The etch step (*C)3Si• + XeF2(g) → (*C)3SiF + XeF(g) (the dangling bond taking F from XeF2) on 4H-SiC(0001) with a monolayer of H (one on each outermost Si atom) (0.98 nm² surface cell) was studied in rev-vdW-DF2//r²SCAN+rVV10 (remark: not checked against measurements; on the hexagonally stacked one of this polytype's two terraces), where its reaction energy (from the separated reactants to the separated products) equals -3.73 eV, its reaction energy (from the separated reactants to the adsorbed products, before desorption) equals -3.86 eV and its desorption energy of the gaseous product equals 0.13 eV.
Within optB86b-vdW, a bilayer of boron phosphide on MoSSe (Se-Mo-S from the bottom) in AbA Cb stacking (stacking written from the bottom layer up, anion sites capitalized, lattice mismatch fully accommodated by strain) (remark: not checked against measurements) is found to have a valence band maximum relative to the vacuum above of -5.356 eV and a conduction band minimum relative to the vacuum above of -4.388 eV.
Within r²SCAN+rVV10, the band of the antisymmetric N-H stretch of NH2 bonded to Hf (2 modes per cell) at the reacting site before the step N-H* + N-Hf(NH2)3* → (N)2Hf(NH2)2* + NH3 (earlier: HfCl4 binds at N-H and loses Cl as HCl, then NH3 replaces the grafted group's Cl with NH2, releasing HCl (three times)) on AlN(10-10), with one NH2 on each top Al and one H on each top N (0.9 nm² cell) is found to have a harmonic wavenumber of the band's lowest mode of 3567 cm-1 and a harmonic wavenumber of the band's highest mode of 3577 cm-1.
Within rev-vdW-DF2//r²SCAN+rVV10, the reaction H2 → H* + H* (dissociative adsorption) on Al(111) surface, no adsorbates or surface termination groups (1.10 nm² surface cell) (remark: r2SCAN+rVV10 missed its lab check on barriers) is found to have an activation barrier (from the adsorbed state) of 1.06 eV, a transition-state energy (relative to the separated reactants) of 1.02 eV and a reverse barrier of 0.59 eV.
an SnS-type monolayer of SnGeSe2 (Ge and Se above, Sn and Se below) (in a form with no polar shift, on the polar form's lattice) was studied in HSE06 on r²SCAN+rVV10 geometries (remark: not checked against measurements), where its energy relative to the polar form equals 312.97 meV per 4-atom cell.
one In atom on free-standing monolayer 1H-MoS₂ with O substituting both S atoms of one column was studied in r²SCAN+rVV10 (remark: not checked against measurements), where its barrier to pass through the sheet from where it lands equals 6.62 eV.
a polar o-phase (Pca21) HfO₂ (011) film with 8 layers of metal ions and vacuum on both sides (c-axis polarization, 1×2 surface periodicity, positive face gaining and negative face losing 1 O²⁻ per 74 Å²) was studied in PBEsol on r²SCAN+rVV10 geometries (remark: not checked against measurements; the bare film is only metastable), where its energy change from the bare film (per pair of charges put on the faces, negative if favorable) equals -1.356 eV.
A Pd_Ga center in zinc-blende AsGa [F4̄3m] (charge -1, spin 1, about C3v symmetry, nucleus: Ga with 4 As at 2.41 to 2.47 Å, 3.95 Å from the atom with the most spin, mean of 3 alike) was studied in DFT-HSE06 (remark: the ground state is unsure; sensitive to the k-mesh; the isotropic part lacks core polarization), where its isotropic ⁶⁹Ga hyperfine coupling a equals 27.5 MHz and its axial ⁶⁹Ga hyperfine coupling b (A∥ = a + 2b) equals 2.05 MHz.
Within r²SCAN+rVV10, a shorted capacitor of tetragonal (P4mm) PbTiO3 (001) between Cu(001) electrodes (16 cation planes thick, ending in TiO2 below and PbO above, fcc Cu strained to fit the film, abrupt single-domain model, polarized toward the top interface, reached by spontaneous reversal from the opposite polarity, planes counted from the interface that the polarization points away from) (remark: not checked against measurements; the electrode is strained by up to 8.7%) is found to have a density of states at the Fermi level in cation plane 7 of 6.3e-06 per eV per cation, a density of states at the Fermi level in cation plane 8 of 2e-07 per eV per cation, a density of states at the Fermi level in cation plane 9 of 3.8e-06 per eV per cation, a density of states at the Fermi level in cation plane 10 of 2.2e-06 per eV per cation, a density of states at the Fermi level in cation plane 11 of 7.9e-05 per eV per cation and a density of states at the Fermi level in cation plane 12 of 0.00011 per eV per cation.
Within PBEsol + non-self-consistent spin-orbit coupling on rescaled r²SCAN geometries, a freestanding (112̄0) thin film (t = 3.01 nm) of hexagonal Os [P6₃/mmc] (number of atomic layers: 22, T: 300 K, transport axis: [11̄00]) (remark: not checked against measurements; functionals differ widely on its moments) is found to have a ballistic conductance per width of 20.8 G₀/nm, a ballistic conductance per cross-sectional area of 0.535 ×10¹⁵ S/m², a ratio to the bulk's ballistic conductance per area of 0.490 and a ratio to the bulk's conductivity (at the same constant relaxation time) of 0.180.
Within DFT-r2SCAN, polar orthorhombic (Pca21) Hf₀.₇₅Zr₀.₂₅O₂ with Gd on 6.25% of the cation sites and compensating vacancies on 1.56% of the O sites (unstressed, disorder represented by a single Hf₂₃Zr₇Gd₂O₆₃ quasirandom cell) (remark: not checked against measurements) is found to have a mean optical permittivity of 4.73.
Within r²SCAN+rVV10 on rescaled rev-vdW-DF2 geometries, migration of the H atom deeper into Cu at its (100) surface (10.2 hydrogen adatoms per square nanometer (6 per cell), all left on the surface but the most weakly bound, which moves from its best surface site to its best buried site no deeper than 2.15 Å) (remark: not checked against measurements; metastable, as a structure with another adatom moved lies lower; a lower minimum on the outer side makes the barrier from there higher; the saddle leads to a state with another adatom moved) is found to have an overall barrier (without zero-point energy) of 0.41 eV.
Within r²SCAN + T-matrix and Boltzmann transport, a Si_Al center in zinc-blende AlSb (charge state -1, off-site Si (interstitial–vacancy-like), free-carrier scattering neglected, defect concentration 1×10²⁰ cm⁻³) (remark: this method missed its lab check on dopants that give free carriers; the defect's scattering is probably a little low) is found to have a lattice thermal conductivity at 300 K (free paths limited by boundaries to 20 nm) of 3.82 W/(m K), a lattice thermal conductivity at 300 K (free paths limited by boundaries to 100 nm) of 6.46 W/(m K) and a lattice thermal conductivity at 300 K (free paths limited by boundaries to 1000 nm) of 9.36 W/(m K).
Within r²SCAN+rVV10 on r²SCAN geometries, cleavage through a sheet of Ir on Mo sites in the (100) plane of Mo [Im-3m] (2.52 Ir per nm² or 1 per 4 primitive cells of the plane, neutral cell, cut between atomic planes 1.58 Å apart) (remark: not checked against measurements; r2SCAN probably overstates the clean faces' magnetism) is found to have a change in the rigid work of separation per Ir atom (from the pure crystal's) of -1.40 eV, a peak traction (in rigid separation, estimated at r2SCAN's peak opening) of 41.5 GPa and a relative change in the peak traction (from the pure crystal's, estimated at r2SCAN's peak opening) of -6.9 %.
hexagonal AlNTi₂ [P6₃/mmc] (Mn+1AXn (MAX) phase, pulled along [21̄1̄0], remaining stress components fully relaxed) was studied in DFT-r2SCAN (remark: past the first instability in r2SCAN), where its lowest phonon frequency (over a small supercell's wavevectors without the translations, negative if imaginary, at 20% tensile strain) equals -2.07 THz and its lowest phonon frequency (over a small supercell's wavevectors without the translations, negative if imaginary, at 22.5% tensile strain) equals -3.44 THz.
Within DD-PBE0 on HSE06 geometries, the Y_Zr–Hᵢ pair in monoclinic O₂Zr [P2₁/c] (charge -1, spin 1/2, about C1 symmetry, nucleus: O with 4 Zr at 2.15 to 2.29 Å, 2.15 Å from the atom with the most spin) (remark: this charge is never the stable one) is found to have an isotropic ¹⁷O hyperfine coupling a of 0.87 MHz, an axial ¹⁷O hyperfine coupling b (A∥ = a + 2b) of -6.44 MHz, a quadrupole coupling eQVzz/h of ¹⁷O of -0.34 MHz and a net spin on the atom (in its Voronoi cell) of 0.075 electrons.
Within rev-vdW-DF2//r²SCAN+rVV10, the reaction OH(surface) + HBr(g) → Br(surface) + H2O(g) on restructured, hydroxylated tetragonal-phase SrTiO₃(001) slab, SrO-terminated, with OH bridging pairs of Sr and lattice OH, 6.6 OH per square nanometre swapped for Br (1.21 nm² surface cell) (remark: not checked against measurements; a rebuilt layer, which a real surface needn't reach) is found to have a mean reaction energy (from zero up to this coverage) of -0.65 eV and a mean reaction energy (from 5.0 per nm² up to this coverage) of -0.26 eV.
Within r²SCAN+rVV10, the band of the Si-O stretch of O bonded to Si and Zn (mixed with the Zn-O stretch of O bonded to Si and Zn; one mode per cell) at the reacting site before the step Zn-O-H* + Hf(NMe2)4 → Zn-O-Hf(NMe2)3* + HNMe2 (earlier: ZnMe2 binds at O-H and loses Me as CH4, then H2O replaces the grafted group's Me with OH, releasing CH4) on hydroxylated α-cristobalite SiO₂(101) (single silanols, 4.9 OH/nm²) (cell area 1.6 nm²) is found to have a mean length of the stretching bonds of 1.587 Å, a Cartesian force constant between the bond's two atoms (along the bond) of 32.7 eV/Å² and a share of the named motion in the band of 78 %.
A Zn atom (bonded to 4 O; 3.91 Å from the defect) at interstitial H (charge -1; as H on metal; nearest metals Ga at 1.6 Å, Ga at 2.0 Å, Ga at 2.5 Å, Ga at 3.1 Å and Zn at 3.4 Å) in gallium zinc oxide (amorphous, 2 Ga per 1 Zn) was studied in DFT-r2SCAN (remark: not checked against measurements; a learned potential made the glass; usually not the lowest form at this charge; without the cell's charged background, about 0.2 eV higher per unit of positive charge; with the core hole its sign may differ), where its initial-state Zn 1s binding-energy shift (relative to its element's mean in the defect-free film) equals -0.27 eV and its initial-state Zn 1s binding-energy shift (relative to the same atom without the defect) equals -0.06 eV.
One triplet O2 molecule in a-MgSiO₃ (at one cell's bottleneck, in a ring of 2 Mg, 4 Si and 6 O atoms, centred 2 Å from the nearest atom of the undisturbed glass, closest contact O to O 2.31 Å) was studied in r²SCAN on r²SCAN+rVV10 geometries (remark: not checked against measurements; a learned potential made the glass; bonds of the glass change; the search can miss sites where the gas takes an electron or reacts; a lower path may be missing), where its barrier to permeation (highest point of the easiest path through the glass, relative to the free gas) equals 2.63 eV and its barrier to diffusion (highest point of the easiest path through the glass, relative to the lowest site) equals 2.23 eV.
Within HSE06 ΔSCF on r²SCAN geometries, N on O's site next to P on Si's site in HfSiO4 [I41/amd] (charge 0, atom: P with 1 N at 1.55 Å and 3 O at 1.57 to 1.58 Å, part of the defect) (remark: such values missed their lab check, which had only other elements) is found to have a core-level P 2p binding-energy shift (relative to P on Si's site at charge +1) of -1.49 eV.
An Au_Ga center in α-GaN (-1 charge state, S = 1/2, near-C3v symmetry) was studied in DFT-HSE06, where its net spin on all the Au atoms equals 0.42 electrons, its net spin on all the Ga atoms equals 0.01 electrons and its net spin on all the N atoms equals 0.57 electrons.
An O atom (neighbours Ga at 1.94 Å (which has 4 O), In at 2.10 Å (5 O), In at 2.16 Å (6 O); 1.68 Å from the defect) at an O vacancy (charge +2; the missing O was bonded to 4 In; nearest metals In at 2.3 Å, In at 2.4 Å, In at 2.4 Å, Zn at 2.8 Å and In at 3.3 Å) in amorphous phase of In-Ga-Zn-O with 1:1:2 cation stoichiometry was studied in LAK on r²SCAN geometries (remark: such values missed their lab check; a learned potential made the glass; includes a lasting rearrangement of the glass; the sign means little, as η is near 1), where its quadrupole coupling C_Q of ¹⁷O equals 2.47 MHz and its field-gradient asymmetry η equals 0.95.
Within HSE06 band edges on the r²SCAN+rVV10 line-up, a short-circuited Mo(110)/Hf₀.₅Zr₀.₅O₂(001)/Mo(110) capacitor with a polar Pca2_1 film (film of 8 cation layers, cation-ordered alloy, lattice-matched bcc Mo, sharp interfaces and one domain, cubic fluorite as the P = 0 reference, first metal plane of the top electrode made of Pt, P down, away from the top interface) (remark: this method missed its lab check; an electrode reconstructed) is found to have an electron barrier (interface that the polarization points away from) of 2.64 eV, an electron barrier (interface that the polarization points toward) of 1.92 eV, a hole barrier (interface that the polarization points away from) of 3.09 eV and a hole barrier (interface that the polarization points toward) of 3.81 eV.
Within RPBE//r²SCAN+rVV10, a rearranged form of bare C54-TiSi₂(001), after adsorbing 15.3 S per nm² (1.57 nm² surface cell) (remark: a rebuilt layer, which a real surface needn't reach) is found to have a work function of 4.84 eV and a change in work function from the unmodified surface of 0.54 eV.
The C_O–Ti_In pair in bixbyite In₂O₃ (most favourable atomic arrangement for each defect charge) was studied in DFT-HSE06 (remark: the supercell may bias an open shell's anisotropy; not checked against measurements), where its lowest principal value of the elastic dipole (positive if it expands the crystal) (charge +2, Fermi level at the valence band top) equals -2.9 eV, its middle principal value of the elastic dipole (positive if it expands the crystal) (charge +2, Fermi level at the valence band top) equals -0.5 eV and its highest principal value of the elastic dipole (positive if it expands the crystal) (charge +2, Fermi level at the valence band top) equals 4.9 eV.
The Be_C–Sn_C pair in cubic C [Fd3̄m] (charge -1, spin 1/2, about C3v symmetry, nucleus: C with 4 C at 1.52 to 1.54 Å, 3.51 Å from the atom with the most spin, mean of 3 alike) was studied in PBEsol on HSE06 geometries, where its isotropic ¹³C hyperfine coupling a equals 37.7 MHz, its axial ¹³C hyperfine coupling b (A∥ = a + 2b) equals 2.35 MHz and its net spin on the atom (in its Voronoi cell) equals 0.024 electrons.
A Zn atom (bonded to 4 O; 3.33 Å from the defect) at an O vacancy holding one H (charge -1; as H on metal; the missing O was bonded to 4 In; nearest metals In at 2.1 Å, In at 2.1 Å, In at 2.5 Å, In at 2.6 Å and In at 2.8 Å) in amorphous phase of In-Ga-Zn-O with 3:1:1 cation stoichiometry was studied in DFT-r2SCAN (remark: such values missed their lab check; a learned potential made the glass; it may ionize in a larger cell; metals trap two of the electrons, and in HSE06 such forms are almost never as stable as charge +1), where its quadrupole coupling C_Q of ⁶⁷Zn equals 15.4 MHz and its field-gradient asymmetry η equals 0.56.
an extra Mg atom in amorphous Ga2O3 (charge +2, mean over cells' lowest sites) was studied in DFT-r2SCAN (remark: this method missed its lab check; a learned potential made the glass), where its distance from Mg to its nearest atom equals 1.98 Å.
Within r²SCAN ΔSCF on r²SCAN+rVV10 geometries, an N atom (in C4H12NSi; bonded to 2 C and Si, and to Ta of the surface) of reacted SiMe3(NMe2) (split into C4H12NSi (on Ta), CH2 (on Ta) and H (on Ta)) on bare θ-TaN(0001), ending in Ta (coverage 1.12 per nm²) (remark: its lab check passed, but had no case like this; the surface is metastable, as it has a lower form; other products may be lower) is found to have a core-level N 1s binding energy (from the Fermi level, calibrated to one measured line) of 399.03 eV, a core-level N 1s binding-energy shift (relative to the substrate's own line) of 1.12 eV, an initial-state part of the N 1s shift (relative to the substrate's own line) of 0.33 eV and a final-state (screening) part of the N 1s shift (relative to the substrate's own line) of 0.79 eV.
Within RPBE//rev-vdW-DF2, the reaction chd* → cyclo[CH2CHCHCHCHCH]* + H* on Ru(0001) precovered with 1.9 (Cp) per nm² (1.59 nm² cell, chd: 1,3-cyclohexadiene) (remark: any barrier to entering the layer is left out) is found to have an energy of the transition state relative to the gas-phase reactant of 0.14 eV.
GaAlAs2 (P-4m2) with Zn on 6.25% of the Ga sites (6.8×10²⁰ cm⁻³) (ordered alloy, periodic array of neutral dopants, at the undoped r2SCAN lattice) was studied in DFT-r2SCAN (remark: not checked against measurements), where its mean linear lattice strain if the cell were freed equals -0.020 %, its lattice strain along c if the cell were freed equals 0.014 %, its lattice strain perpendicular to c if the cell were freed equals -0.037 %, its linear lattice strain per dopant density equals -0.29 Å³ and its computed change in the band gap from the dopants' lattice strain alone equals 0.001 eV.